DFT results

With r2SCAN+DMFT at 600 K with a fixed double counting, paramagnetic, with an assumed rate for phonons, we obtain for Al<sub>2</sub>Fe<sub>5</sub>Ga (I4/mmm, No. 139) a ρ<sub>DMFT</sub>(600 K) of 121 uOhm cm and a thermoelectric power calculated within DMFT at 600 K of 21 μV/K.
Calculations on Mn3Fe (Pmmm) with r2SCAN+DMFT at 600 K with a fixed double counting, paramagnetic, with an assumed rate for phonons yield a ρ<sub>DMFT</sub>(600 K) of 99 uOhm cm and a paramagnetic DMFT Seebeck coefficient at 600 K of 0.0 μV/K.